Compound  Space group  Theory  Result
B2O5Th  C2/c  r2SCAN  dNN(B–O) 1.36 Å; dNN(Th–O) 2.34 Å
Au5Mn2Pd2  Cc  r2SCAN  dNN(Mn–Au) 2.75 Å; dNN(Pd–Au) 2.77 Å; dNN(Mn–Pd) 2.79 Å; distance between nearest gold atoms 2.81 Å
YAcCr2O8  F222  r2SCAN+U  dNN(Cr–O) 1.69 Å; dNN(Y–O) 2.39 Å; dNN(Ac–O) 2.48 Å
In2Mg4Y  P4_2/mnm  r2SCAN  dNN(Mg–In) 2.87 Å; dNN(Y–In) 3.36 Å
CaGa2Pt2Zr  P-3m1  r2SCAN  dNN(Pt–Ga) 2.54 Å; dNN(Zr–Pt) 2.89 Å; dNN(Ca–Ga) 3.24 Å
weberite-type Ag2F7InNi  -  r2SCAN+U  dNN(Ni–F) 1.97 Å; dNN(In–F) 2.07 Å; dNN(Ag–F) 2.35 Å
CFe2Sn2Y2  C2/m  r2SCAN  dNN(Fe–C) 1.90 Å; dNN(Y–C) 2.56 Å; dNN(Fe–Sn) 2.64 Å
BiInNi  F-43m  r2SCAN  dNN(Ni–Bi) 2.76 Å; dNN(Ni–In) 2.76 Å
CuGeZr  I4/mmm  r2SCAN  dNN(Cu–Ge) 2.55 Å; dNN(Zr–Ge) 2.75 Å
Chevrel phase ErMo6S8  -  r2SCAN  dNN(Mo–S) 2.41 Å; dNN(Er–S) 2.67 Å
IrV11  Immm  r2SCAN  distance between nearest vanadium atoms 2.52 Å; dNN(V–Ir) 2.59 Å
FO3V2  Cmcm  r2SCAN+U  dNN(V–O) 1.74 Å; dNN(V–F) 1.99 Å
AcB2LaO6  C2/c  r2SCAN  dNN(B–O) 1.37 Å; dNN(La–O) 2.42 Å; dNN(Ac–O) 2.58 Å
Y2Co3CuGe4  P-4m2  r2SCAN  dNN(Co–Ge) 2.30 Å; dNN(Cu–Ge) 2.45 Å; dNN(Y–Ge) 3.07 Å
As2Si2TaV  P4mm  r2SCAN  distance between nearest silicon atoms 2.44 Å; dNN(V–Si) 2.54 Å; dNN(V–As) 2.62 Å; dNN(Ta–Si) 2.65 Å; dNN(Ta–As) 2.67 Å
Cu4GeP8  I4_1/a  r2SCAN  distance between nearest phosphorus atoms 2.18 Å; dNN(Cu–P) 2.27 Å; dNN(Ge–P) 2.32 Å
Ga3InLa2Zn4  P-4m2  r2SCAN  dNN(Zn–Ga) 2.46 Å; dNN(Zn–In) 2.67 Å; dNN(La–Ga) 3.29 Å
C2CuN2S2  P-1  r2SCAN+rVV10  dNN(C–N) 1.17 Å; dNN(C–S) 1.63 Å; dNN(Cu–N) 1.87 Å
Am2O6Pu  P-3m1  r2SCAN+U  dNN(Pu–O) 2.32 Å; dNN(Am–O) 2.33 Å
CsCd2InCl6  Cmcm  r2SCAN+rVV10  dNN(Cd–Cl) 2.43 Å; dNN(In–Cl) 3.14 Å; dNN(Cs–Cl) 3.37 Å
CeNa2Np2S6  C2/m  r2SCAN+rVV10  dNN(Ce–S) 2.75 Å; dNN(Np–S) 2.76 Å; dNN(Na–S) 2.92 Å
CMoSi2WY2  Cm  r2SCAN  dNN(W–C) 1.99 Å; dNN(Mo–C) 2.01 Å; distance between nearest silicon atoms 2.47 Å; dNN(Y–C) 2.60 Å
At2ClSc2  C2/m  r2SCAN+rVV10  dNN(Sc–Cl) 2.48 Å; dNN(Sc–At) 2.95 Å
CuNiSn2  P2_1/m  r2SCAN  dNN(Ni–Cu) 2.51 Å; dNN(Cu–Sn) 2.67 Å; dNN(Ni–Sn) 2.67 Å
AgCoTeO6  Cc  r2SCAN+U  dNN(Co–O) 1.81 Å; dNN(Te–O) 1.93 Å; dNN(Ag–O) 2.16 Å
HfNa2Te6U2  C2/m  r2SCAN+rVV10  dNN(Hf–Te) 2.92 Å; dNN(U–Te) 3.13 Å; dNN(Na–Te) 3.17 Å
Au2Ge3La2  Cmcm  r2SCAN  distance between nearest germanium atoms 2.47 Å; dNN(Au–Ge) 2.61 Å; dNN(La–Au) 3.20 Å; dNN(La–Ge) 3.24 Å
Ir2NiS4  Fd-3m  r2SCAN  dNN(Ni–S) 2.24 Å; dNN(Ir–S) 2.37 Å
Cu6GePd  P-6m2  r2SCAN  distance between nearest copper atoms 2.54 Å; dNN(Cu–Ge) 2.60 Å; dNN(Pd–Cu) 2.60 Å
InIr2Te3  P-3m1  r2SCAN+rVV10  dNN(Ir–Te) 2.61 Å; dNN(In–Ir) 2.74 Å
TaWZn4  F-43m  r2SCAN  distance between nearest zinc atoms 2.45 Å; dNN(Ta–Zn) 2.88 Å; dNN(W–Zn) 2.88 Å
ZnB4O7  Cmcm  r2SCAN  dNN(B–O) 1.43 Å; dNN(Zn–O) 2.02 Å